Computed values

[HSE12s] monoclinic Hf2TiCrC4(010) slab (No. 12), 6.3 Å film: calculated VBM–CBM gap = 0.00 eV
[r²SCAN] tetragonal CaYSe2F(100) slab (No. 129), 4.0 Å film: surface energy σ = 0.53 J/m²
[optB88-vdW] trigonal CaPtGe (No. 157), neutral Ca-on-Pt antisite defect (Ca(Pt)) (next to 6 Ca and 3 Ge), 27-atom cell: density of states N(E) averaged over approximately EF ± 0.4 eV = 0.447 states/eV per atom
[DFT-LDA] trigonal Sr2MgH6 (No. 164): calculated VBM–CBM gap = 2.43 eV
[r2SCAN+D3(BJ)-ATM] monoclinic Hf2ZrTaS8 (No. 12), freestanding sheet, 2 layers: work function φ = 5.28 eV
[AM05] monoclinic Sc4SiAsS2 (No. 10): density of states N(E) averaged over approximately EF ± 0.4 eV = 0.295 states/eV per atom
[vdW-DF2] IrWO5 (Amm2): density of states N(E) averaged over approximately EF ± 0.4 eV = 0.273 states/eV per atom
[MACE-MPA-0 (machine-learned potential)] D019 Fe3Ge (P63/mmc), (10-10) surface, 4.4 Å film: surface energy σ = 1.41 J/m²
[HSE] orthorhombic ordered Hf0.5Ti0.5SiO4 (No. 21), neutral O monovacancy (V(O)) (site 2 of 3), 48-atom cell: average nearest-neighbor outward relaxation at the defect site = -0.076 Å, greatest distance moved by any host atom = 0.127 Å
[r2SCAN+rVV10] tetragonal MgLa2Ni4Ge3 (No. 115), neutral La monovacancy (V(La)), 30-atom cell: density of states N(E) averaged over approximately EF ± 0.4 eV = 0.671 states/eV per atom
[HSE] In4Al4As3Sb5 (Cm), neutral Cu interstitial, 32-atom cell: calculated widest band gap in the vicinity of the Fermi level = 0.623 eV, calculated occupied-unoccupied gap = 0.000 eV
[HISS] orthorhombic HfNb2B4 (No. 71): density of states N(E) averaged over approximately EF ± 0.4 eV = 0.137 states/eV per atom